Task: estimate the harmonic transition-state theory on RPBE//rev-vdW-DF2 result for the reaction Ru(CH3)Cp(CO)* → Ru(CH3)(Cp)* + CO* on Ru(0001).
Answer: log10 k_fwd (s⁻¹) at 200 °C 13.0, log10 k_fwd (s⁻¹) at 300 °C 13.1, log10 k_fwd (s⁻¹) at 400 °C 13.1 and base-10 logarithm of the per-site reverse rate constant in s⁻¹ at 300 °C and unit coverages 9.1

Task: estimate the harmonic transition-state theory on RPBE//rev-vdW-DF2 result for the reaction CH2C(C)O* + O* → CHC(C)O* + OH* on Mo(110).
Answer: log₁₀(k_1/s⁻¹), forward step, per site with θ = 1 for each adsorbed reactant, T = 200 °C -6.1, log₁₀(k_1/s⁻¹), forward step, per site with θ = 1 for each adsorbed reactant, T = 300 °C -2.8, log₁₀(k_1/s⁻¹), forward step, per site with θ = 1 for each adsorbed reactant, T = 400 °C -0.5 and base-10 logarithm of the per-site reverse rate constant in s⁻¹ at 300 °C and unit coverages 8.2

Task: estimate the harmonic transition-state theory on r2SCAN+rVV10//rev-vdW-DF2 result for the reaction CH2CHCH* → CH2CHC* + H* on Co/Si-terminated CoSi(100) (remark: the same calculation in rev-vdW-DF2 missed its lab check on barriers; the slab's lower magnetic state isn't used).
Answer: log10 k_fwd (s⁻¹) at 200 °C 4.2, log10 k_fwd (s⁻¹) at 300 °C 5.8, log10 k_fwd (s⁻¹) at 400 °C 6.9 and base-10 logarithm of the per-site reverse rate constant in s⁻¹ at 300 °C and unit coverages 8.6

Q: What does harmonic transition-state theory on r2SCAN+rVV10//rev-vdW-DF2 give for N(CH3)2* → CH3N* + CH3* on the Al-terminated γ-TiAl (110) surface (remark: the same calculation in rev-vdW-DF2 missed its lab check on barriers; the slab's lower magnetic state isn't used)?
A: The log10 k_fwd (s⁻¹) at 200 °C is -6.5, the log10 k_fwd (s⁻¹) at 300 °C is -3.0, the log10 k_fwd (s⁻¹) at 400 °C is -0.5 and the base-10 logarithm of the per-site reverse rate constant in s⁻¹ at 300 °C and unit coverages is -10.4.

Q: What does harmonic transition-state theory on r2SCAN+rVV10//rev-vdW-DF2 give for the reaction Ru(EtCp)2* → Ru(EtCp)* + (EtCp)* on Ru/Si-terminated CsCl-type RuSi(110) (remark: the same calculation in rev-vdW-DF2 missed its lab check on barriers; the saddle is mainly another motion than the bond's breaking)?
A: The log10 k_fwd (s⁻¹) at 200 °C is -8.3, the log10 k_fwd (s⁻¹) at 300 °C is -4.5, the log10 k_fwd (s⁻¹) at 400 °C is -1.9, the base-10 logarithm of the per-site reverse rate constant in s⁻¹ at 300 °C and unit coverages is -12.3 and the log10 of the reaction probability per incident gas molecule at 300 °C is -13.0.

Task: estimate the harmonic transition-state theory on optB88-vdW//rev-vdW-DF2 result for the formation of SiHN(C(CH3)(NCH(CH3)2))(CH(CH3)2) and atomic hydrogen from SiH2N(C(CH3)(NCH(CH3)2))(CH(CH3)2) on Ni-terminated δ-Ni2Si(100) (all species adsorbed, axes b < a < c) (remark: the same calculation in rev-vdW-DF2 missed its lab check on barriers).
Answer: log10 k_fwd (s⁻¹) at 200 °C 9.8, log10 k_fwd (s⁻¹) at 300 °C 10.4, log10 k_fwd (s⁻¹) at 400 °C 10.8 and base-10 logarithm of the per-site reverse rate constant in s⁻¹ at 300 °C and unit coverages 11.6

Q: What does harmonic transition-state theory on optB88-vdW//rev-vdW-DF2 give for *SiBr2 → *SiBr + *Br on t-MoSi2(112) (tetragonal phase, Si-terminated) (remark: the same calculation in rev-vdW-DF2 missed its lab check on barriers)?
A: The log10 k_fwd (s⁻¹) at 200 °C is 10.4, the log10 k_fwd (s⁻¹) at 300 °C is 10.7, the log10 k_fwd (s⁻¹) at 400 °C is 11.0 and the log10 of the reaction probability per incident gas molecule at 300 °C is 0.0.

Q: What does harmonic transition-state theory on rev-vdW-DF2 give for the reaction CH2N* → CH2* + N* on N/Ti-terminated TiN(100) (remark: this method missed its lab check on barriers; a much lower path may exist)?
A: The log10 k_fwd (s⁻¹) at 200 °C is -16.3, the log10 k_fwd (s⁻¹) at 300 °C is -11.4, the log10 k_fwd (s⁻¹) at 400 °C is -7.9 and the base-10 logarithm of the per-site reverse rate constant in s⁻¹ at 300 °C and unit coverages is 6.6.

Task: estimate the harmonic transition-state theory on RPBE//rev-vdW-DF2 result for CCC(ads) → C2(ads) + C(ads) on Si-terminated NbSi2(10-12) (remark: the surface itself rearranges; the saddle has no imaginary mode on a rigid slab; the barrier may be too low, as DFT didn't follow the whole path).
Answer: log10 k_fwd (s⁻¹) at 200 °C -8.4, log10 k_fwd (s⁻¹) at 300 °C -4.7 and log10 k_fwd (s⁻¹) at 400 °C -2.0

Task: estimate the harmonic transition-state theory on rev-vdW-DF2 result for the reaction CH2CHCCH* → CH2CHCC* + H* on Cu(111) (remark: this method missed its lab check on barriers).
Answer: log10 k_fwd (s⁻¹) at 200 °C 0.1, log10 k_fwd (s⁻¹) at 300 °C 2.6, log10 k_fwd (s⁻¹) at 400 °C 4.4, base-10 logarithm of the per-site reverse rate constant in s⁻¹ at 300 °C and unit coverages 4.6 and log10 of the reaction probability per incident gas molecule at 300 °C -2.9

Task: estimate the harmonic transition-state theory on rev-vdW-DF2 result for the bond-breaking step that turns adsorbed CH2CCH2 into adsorbed CH2CCH plus hydrogen adatom on Al/Ir-terminated IrAl(110) (remark: this method missed its lab check on barriers).
Answer: log10 k_fwd (s⁻¹) at 200 °C 8.1, log10 k_fwd (s⁻¹) at 300 °C 9.0, log10 k_fwd (s⁻¹) at 400 °C 9.6, base-10 logarithm of the per-site reverse rate constant in s⁻¹ at 300 °C and unit coverages 1.3 and log10 of the reaction probability per incident gas molecule at 300 °C 0.0

Task: estimate the harmonic transition-state theory on r2SCAN+rVV10//rev-vdW-DF2 result for the reaction H2* → 2 H* on Si-terminated C54-TiSi2(111) precovered with 8.8 Si per nm² (1.36 nm² cell) (remark: the same calculation in rev-vdW-DF2 missed its lab check on clean surfaces' barriers; DFT didn't follow the whole path).
Answer: log10 k_fwd (s⁻¹) at 200 °C 1.3, log10 k_fwd (s⁻¹) at 300 °C 2.7, log10 k_fwd (s⁻¹) at 400 °C 3.8, base-10 logarithm of the per-site reverse rate constant in s⁻¹ at 300 °C and unit coverages 1.0 and log10 of the reaction probability per incident gas molecule at 300 °C -8.7

Q: What does harmonic transition-state theory on RPBE//rev-vdW-DF2 give for the reaction Rh(hfac)(CO)2* → Rh(CF3C(O)CC(CF3)O)(CO)2* + H* on Rh(111) (hfac: hexafluoroacetylacetonate)?
A: The log10 k_fwd (s⁻¹) at 200 °C is 1.3, the log10 k_fwd (s⁻¹) at 300 °C is 3.4, the log10 k_fwd (s⁻¹) at 400 °C is 5.0, the base-10 logarithm of the per-site reverse rate constant in s⁻¹ at 300 °C and unit coverages is 4.1 and the log10 of the reaction probability per incident gas molecule at 300 °C is -12.5.

Task: estimate the harmonic transition-state theory on optB88-vdW//rev-vdW-DF2 result for the fragmentation of adsorbed Ta(CH3)Cl2 into TaCl2 and CH3 adspecies on Al-terminated Al3Ta(110) (remark: the same calculation in rev-vdW-DF2 missed its lab check on barriers).
Answer: log10 k_fwd (s⁻¹) at 200 °C 7.4, log10 k_fwd (s⁻¹) at 300 °C 8.5, log10 k_fwd (s⁻¹) at 400 °C 9.2 and base-10 logarithm of the per-site reverse rate constant in s⁻¹ at 300 °C and unit coverages 7.6

Q: What does harmonic transition-state theory on optB88-vdW//rev-vdW-DF2 give for the adsorbed-state dissociation Co(CH3CH(CH3)NCHCHNC(CH3)CH3)* → Co* + CH3CH(CH3)NCHCHNC(CH3)CH3* on CoAl(110) terminated by both Al and Co (remark: the same calculation in rev-vdW-DF2 missed its lab check on barriers; the saddle has no imaginary mode on a rigid slab; the program warned about an electronic state)?
A: The log10 k_fwd (s⁻¹) at 200 °C is 2.2, the log10 k_fwd (s⁻¹) at 300 °C is 4.1 and the log10 k_fwd (s⁻¹) at 400 °C is 5.4.

Q: What does harmonic transition-state theory on rev-vdW-DF2 give for the reaction Ni(iPr-amd)* + H* → Ni* + HiPr-amd* on Al/Ni-terminated NiAl(110) (HiPr-amd: N,N'-diisopropylacetamidine, iPr-amd: N,N'-diisopropylacetamidinate) (remark: this method missed its lab check on barriers; the saddle is only one stage's, and another may be higher; a much lower path may exist; DFT didn't follow the whole path)?
A: The log₁₀(k_1/s⁻¹), forward step, per site with θ = 1 for each adsorbed reactant, T = 200 °C is -1.8, the log₁₀(k_1/s⁻¹), forward step, per site with θ = 1 for each adsorbed reactant, T = 300 °C is 0.8, the log₁₀(k_1/s⁻¹), forward step, per site with θ = 1 for each adsorbed reactant, T = 400 °C is 2.7 and the base-10 logarithm of the per-site reverse rate constant in s⁻¹ at 300 °C and unit coverages is 5.6.

Q: What does harmonic transition-state theory on rev-vdW-DF2 give for *RuCl(CO)3 → *Ru(CO)3 + *Cl on RuAl(100) (Al-terminated) (remark: this method missed its lab check on barriers)?
A: The log10 k_fwd (s⁻¹) at 200 °C is 12.3, the log10 k_fwd (s⁻¹) at 300 °C is 12.6, the log10 k_fwd (s⁻¹) at 400 °C is 12.9 and the base-10 logarithm of the per-site reverse rate constant in s⁻¹ at 300 °C and unit coverages is -0.2.

Task: estimate the harmonic transition-state theory on r2SCAN+rVV10//rev-vdW-DF2 result for the reaction CH3CH(C)NCHCNCCH* → CH3CH(C)NCHCNC* + CH* on Ni(111) (remark: the same calculation in rev-vdW-DF2 missed its lab check on barriers; the saddle has no imaginary mode on a rigid slab; the surface itself rearranges).
Answer: log10 k_fwd (s⁻¹) at 200 °C 3.4, log10 k_fwd (s⁻¹) at 300 °C 5.0, log10 k_fwd (s⁻¹) at 400 °C 6.1 and base-10 logarithm of the per-site reverse rate constant in s⁻¹ at 300 °C and unit coverages 3.0

Task: estimate the harmonic transition-state theory on optB88-vdW//rev-vdW-DF2 result for the step NH3* + O* → NH2* + OH* on Ir(111) with a preadsorbed O coverage of 7.8 nm⁻² (in-plane cell area 1.03 nm²) (remark: the same calculation in rev-vdW-DF2 missed its lab check on clean surfaces' barriers).
Answer: log₁₀(k_1/s⁻¹), forward step, per site with θ = 1 for each adsorbed reactant, T = 200 °C 5.6, log₁₀(k_1/s⁻¹), forward step, per site with θ = 1 for each adsorbed reactant, T = 300 °C 7.0, log₁₀(k_1/s⁻¹), forward step, per site with θ = 1 for each adsorbed reactant, T = 400 °C 8.0 and base-10 logarithm of the per-site reverse rate constant in s⁻¹ at 300 °C and unit coverages 13.1

Q: What does harmonic transition-state theory on optB88-vdW//rev-vdW-DF2 give for the reaction W((CH3)3CN)(N(CH3)2)2* → W((CH3)3CN)(N(CH3)2)* + N(CH3)2* on W(110) (remark: the same calculation in rev-vdW-DF2 missed its lab check on barriers)?
A: The log10 k_fwd (s⁻¹) at 200 °C is 2.7, the log10 k_fwd (s⁻¹) at 300 °C is 4.6, the log10 k_fwd (s⁻¹) at 400 °C is 6.0 and the base-10 logarithm of the per-site reverse rate constant in s⁻¹ at 300 °C and unit coverages is -0.6.

Task: estimate the harmonic transition-state theory on RPBE//rev-vdW-DF2 result for the fragmentation of adsorbed SiHCH2CHCH2 into CH2CHCH2 and SiH adspecies on Si-terminated CoSi2(111).
Answer: log10 k_fwd (s⁻¹) at 200 °C 7.6, log10 k_fwd (s⁻¹) at 300 °C 8.8, log10 k_fwd (s⁻¹) at 400 °C 9.6 and base-10 logarithm of the per-site reverse rate constant in s⁻¹ at 300 °C and unit coverages 6.7

Task: estimate the harmonic transition-state theory on rev-vdW-DF2 result for cyclo[CCCHCHCH]* -> CHCHCHCC* on Ni/Si-terminated NiSi(111) (remark: this method missed its lab check on barriers; the surface itself rearranges).
Answer: log10 k_fwd (s⁻¹) at 200 °C -9.4, log10 k_fwd (s⁻¹) at 300 °C -5.5, log10 k_fwd (s⁻¹) at 400 °C -2.7 and log10 of the reverse rate constant in s⁻¹ at 300 °C 0.6

Task: estimate the harmonic transition-state theory on optB88-vdW//rev-vdW-DF2 result for MoBr_ads → Mo_ads + Br_ads on Mo3Si(110), Si-terminated (remark: the same calculation in rev-vdW-DF2 missed its lab check on barriers).
Answer: log10 k_fwd (s⁻¹) at 200 °C 3.3, log10 k_fwd (s⁻¹) at 300 °C 4.9, log10 k_fwd (s⁻¹) at 400 °C 6.0 and base-10 logarithm of the per-site reverse rate constant in s⁻¹ at 300 °C and unit coverages 12.5